- hexagonal La2O3 (P-3m1), Nb on La's site: HSE06 emission FWHM at room temperature for hole capture in charge state +1 0.71 eV
- GeSi3 (P-4m2), Cu on Si's site, an ordered alloy, on the 2g site with 2 Si + 2 Ge neighbours at a mean 2.38 Å: HSE06 (remark: this method missed its lab check on levels) emission linewidth at room temperature for electron capture by the 0 charge state 0.22 eV
- α-GeSe, Sn substituting for Se (Sn_{Se}): HSE06 (remark: a charge may not be stable) emission FWHM at room temperature for hole capture in charge state -1 0.24 eV
- rutile (TiO₂), Cu substituting for Ti (Cu_{Ti}): DD-RSH-CAM (remark: this method missed its lab check on levels) emission linewidth at room temperature for electron capture by the -1 charge state 0.71 eV
- alpha-Al₂O₃, K substituting for Al (K_{Al}): DD-RSH-CAM (remark: a charge may not be stable) emission linewidth at room temperature for electron capture by the -1 charge state 0.94 eV
- C-type Y₂O₃, Ru interstitial (Ruᵢ): HSE06 (remark: a lower state may be missing; this method missed its lab check on levels) emission FWHM at room temperature for hole capture in charge state +1 0.76 eV
- 3C-SiC, Au substituting for Si (Au_{Si}): HSE06 emission FWHM at room temperature for hole capture in charge state -1 0.35 eV
- polar orthorhombic ZrO₂, Cu interstitial (Cuᵢ): DD-RSH-CAM (remark: a lower state may be missing; the carriers may be the host's own; this method missed its lab check on levels) emission FWHM at room temperature for hole capture in charge state +1 0.78 eV
- YAl₃N₄ (yttrium aluminum nitride) (Cm), Ta substituting for Y (Ta_{Y}), atomically ordered alloy: DD-RSH-CAM emission FWHM at room temperature for hole capture in charge state +1 0.64 eV
- ScAl7N8 (Cm), P on Al's site, an ordered alloy, on the 2a site with 4 N neighbours at a mean 1.91 Å: HSE06 (remark: a charge may not be stable) emission FWHM at room temperature for hole capture in charge state -1 0.76 eV
- beta-Si₃N₄ (P6₃/m), Fe substituting for Si (Fe_{Si}): HSE06 (remark: this method missed its lab check on levels) emission FWHM at room temperature for hole capture in charge state -2 0.63 eV
- cristobalite-like GeSe2 (I-42d), P on Se's site: HSE06 (remark: not checked against measurements) emission linewidth at room temperature for electron capture by the 0 charge state 0.31 eV
- α-AlF₃, Ni interstitial (Niᵢ): HSE06 (remark: a lower state may be missing; this method missed its lab check on levels) emission linewidth at room temperature for electron capture by the +2 charge state 0.90 eV
- cubic BN, Na interstitial (Naᵢ): DD-RSH-CAM (remark: the carriers may be the host's own; a lower state may be missing; this method missed its lab check on levels) emission FWHM at room temperature for hole capture in charge state 0 0.91 eV
- zinc-blende ZnTe, Ta interstitial (Taᵢ): HSE06 (remark: a lower state may be missing; this method missed its lab check on levels) emission FWHM at room temperature for hole capture in charge state +1 0.27 eV
- wurtzite ZnO (P63mc), interstitial Ru: HSE06 (remark: a lower state may be missing; this method missed its lab check on levels) emission linewidth at room temperature for electron capture by the +3 charge state 0.59 eV